Simulation summary

wurtzite aluminum nitride, O dopant on a N site complexed with a C dopant on a N site (O$_{\mathrm{N}}$–C$_{\mathrm{N}}$), charge 0, atom: C with 4 Al at 1.88 to 1.90 Å, part of the defect / HSE06 ΔSCF on r2SCAN geometries (remark: such values missed their lab check) / C 1s binding energy minus that of carbon substituting for nitrogen in charge state -1 0.64 eV
bare Co(0001), C atom (in C4H9S; bonded to 2 H and 2 C; one of 2 alike) of reacted BuSH (split into C4H9S (on Co) and H (on Co)), coverage 1.19 per nm² / RPBE ΔSCF on r2SCAN+rVV10 geometries (remark: not checked against measurements; other products may be lower; the hole is probably overscreened in this small cell) / core-level C 1s binding-energy shift (relative to C bonded to 2 H and 2 C in gaseous BuSH, 1.52 and 1.53 Å from its heavy neighbours, after adding the adsorbate-free surface's work function) -1.19 eV
fully NH-covered TiN(111), with NH on the N sites that continue the bulk lattice, C atom (in C6H18HfN3; bonded to 3 H and N; one of 6 alike) of the adsorbed product of the step N-H* + Hf(NMe2)4 → N-Hf(NMe2)3* + HNMe2, θ = 1.08 nm⁻² / r2SCAN ΔSCF on r2SCAN+rVV10 geometries (remark: not checked against measurements; an idealized termination; the product may have lower forms; the hole is probably overscreened in this small cell) / C 1s core-level shift relative to C bonded to 3 H and N in gas-phase Hf(NMe2)4 (adsorbate-free surface's work function added) -2.68 eV / final-state (screening) part of the C 1s shift (relative to C bonded to 3 H and N in gaseous Hf(NMe2)4, after adding the adsorbate-free surface's work function) -1.51 eV
α-cristobalite SiO$_{2}$(101) surface with 4.9 single silanol groups per nm², C atom (in C12H31AlN3; bonded to 2 H, N and C; C-N 1.45 Å, C-C 1.53 Å; one of 4 alike) of reacted Al(NEt2)3 (turned into C12H31AlN3 (with H from the slab, on O)), θ = 0.61 nm⁻² / PBEsol ΔSCF on r2SCAN+rVV10 geometries (remark: not checked against measurements; other products may be lower) / core-level C 1s binding-energy shift (relative to C bonded to 2 H, N and C in gaseous Al(NEt2)3) 0.11 eV